Relaxed structures from a DFT study of the aqueous equilibrium [Ge(OH)6]²⁻ + C2H5NO2 ⇌ [Ge(C2H3NO2)(OH)4]²⁻ + 2 H2O; ligand, in any protonation state: acetohydroxamate

They can include metastable forms and fragments. Learned potentials proposed many of the starting structures.

A dissolved species (2 C, 1 Ge, 7 H, 1 N and 6 O atoms, charge -2, singlet), relaxed in B3LYP-D4 in a continuum of water:
17
pbc="F F F"
Ge -1.279 0.037 -0.053
C 2.909 -0.03 -0.416
C 1.468 -0.238 -0.059
O 0.57 0.502 -0.675
N 1.145 -1.128 0.832
O -0.244 -1.189 1.042
H 3.56 -0.699 0.162
H 3.2 1.015 -0.22
H 3.063 -0.217 -1.492
O -1.439 -1.225 -1.466
O -1.166 1.422 1.276
O -2.008 1.297 -1.235
O -2.884 -0.617 0.706
H -1.099 -2.07 -1.142
H -0.679 1.066 2.034
H -2.044 2.15 -0.781
H -3.074 -0.077 1.486

A dissolved species (2 C, 1 Ge, 9 H, 1 N and 7 O atoms, charge -2, singlet), relaxed in B3LYP-D4 in a continuum of water:
20
pbc="F F F"
Ge -0.235 -0.412 1.34
C 1.371 1.173 -2.182
C 0.015 0.548 -2.38
O -0.359 0.079 -3.484
N -0.803 0.522 -1.323
O -0.451 0.982 -0.088
H 1.908 1.186 -3.139
H 1.276 2.199 -1.794
H 1.948 0.599 -1.441
O 0.804 -1.535 0.212
O 1.425 0.401 1.809
O -0.221 -1.644 2.791
O -1.173 0.787 2.487
O -1.857 -1.169 0.63
H -1.703 0.044 -1.388
H 0.184 -2.062 -0.31
H 1.237 1.032 2.517
H 0.355 -2.379 2.539
H -1.567 1.471 1.927
H -2.156 -1.821 1.279

A dissolved species (2 C, 1 Ge, 7 H, 1 N and 6 O atoms, charge -2, singlet), relaxed in B3LYP-D4 in a continuum of water:
17
pbc="F F F"
Ge 0.898 0.307 0.645
C -2.373 -0.794 -1.718
C -1.272 -0.684 -0.708
O -0.463 0.355 -0.796
N -1.139 -1.59 0.213
O -0.057 -1.325 1.067
H -2.981 -1.691 -1.543
H -3.021 0.097 -1.671
H -1.95 -0.838 -2.736
O -0.265 1.232 1.851
O 1.544 2 0.099
O 2.046 -0.574 -0.609
O 2.166 -0.049 2
H -0.066 2.178 1.796
H 2.232 1.848 -0.564
H 2.859 -0.821 -0.146
H 1.841 0.35 2.82

A dissolved species (2 C, 1 Ge, 9 H, 1 N and 7 O atoms, charge -2, singlet), relaxed in B3LYP-D4 in a continuum of water:
20
pbc="F F F"
Ge 0.834 0.284 1.077
C -1.123 0.219 -2.673
C -1.427 -0.963 -1.789
O -1.774 -2.079 -2.25
N -1.331 -0.774 -0.47
O -0.907 0.396 0.09
H -1.766 1.075 -2.414
H -1.281 -0.06 -3.722
H -0.081 0.542 -2.528
O 0.294 -1.422 1.779
O 1.219 1.921 0.175
O -0.05 1.18 2.525
O 1.679 -0.656 -0.331
O 2.452 0.354 2.076
H -1.412 -1.568 0.169
H -0.144 -1.248 2.624
H 1.966 2.328 0.636
H -0.973 1.312 2.266
H 1.565 -1.604 -0.174
H 2.26 0.763 2.931

A dissolved species with 12 outer waters (2 C, 1 Ge, 31 H, 1 N and 18 O atoms, charge -2, singlet), relaxed in B3LYP-D4 in a continuum of water:
53
pbc="F F F"
Ge -0.759 0.017 0.657
C 3.434 0.022 0.963
C 1.968 -0.261 1.03
O 1.152 0.506 0.345
N 1.528 -1.242 1.76
O 0.128 -1.355 1.718
H 4.001 -0.69 1.578
H 3.632 1.047 1.314
H 3.779 -0.044 -0.081
O -0.684 -1.06 -0.906
O -0.81 1.226 2.124
O -1.359 1.416 -0.45
O -2.428 -0.706 1.103
H -0.398 -1.953 -0.661
H -0.458 0.792 2.915
H -1.478 2.21 0.094
H -2.725 -0.335 1.946
O -0.047 2.425 -2.562
H -0.593 2.053 -1.814
H -0.655 2.949 -3.102
O 1.88 2.925 -0.619
H 1.287 2.981 -1.399
H 1.684 2.021 -0.267
O -2.914 -1.538 -2.344
H -3.398 -0.696 -2.192
H -2.078 -1.385 -1.823
O 4.524 2.734 -1.374
H 3.572 2.8 -1.117
H 4.783 1.84 -1.105
O 0.699 -0.227 -3.103
H 0.257 -0.555 -2.278
H 0.531 0.739 -3.07
O -0.576 -3.819 0.689
H -0.307 -2.991 1.152
H -1.519 -3.664 0.464
O 0.305 3.69 1.679
H 0.859 3.548 0.884
H -0.076 2.795 1.866
O -3.27 -3.051 0.115
H -3.308 -2.772 -0.821
H -3.015 -2.203 0.567
O -3.784 1.036 -1.647
H -2.906 1.192 -1.21
H -3.797 1.641 -2.403
O 2.435 -2.295 4.129
H 2.2 -1.92 3.231
H 3.041 -1.648 4.518
O -1.447 -1.086 -4.709
H -0.637 -0.775 -4.243
H -2.06 -1.28 -3.965
O -0.386 -1.643 4.398
H 0.535 -1.895 4.606
H -0.341 -1.514 3.42
